bare Ru(0001), surface Ru atom (bonded to 9 Ru, and to Cl of the adsorbate; level with the adsorbate-free surface's top heavy atom; one of 4 alike) beside intact adsorbed MoO2Cl2, coverage 0.99 per nm² by PBEsol ΔSCF on r2SCAN+rVV10 geometries (remark: its lab check passed, but had no case like this; partly dissociated, with a bond stretched by over 18%; at best metastable, as a reacted form is lower) -> Ru 3d5/2 core-electron binding energy (CEBE) from EF on a scale anchored to one measured line 279.71 eV, XPS chemical shift of Ru 3d5/2 from the substrate component -0.28 eV